* PrPdSb2 (P4/nmm), (102) surface: DFT-r2SCAN work function 4.05 eV
* TiAuAl (P63/mmc), (11-24) surface: DFT-r2SCAN work function 4.15 eV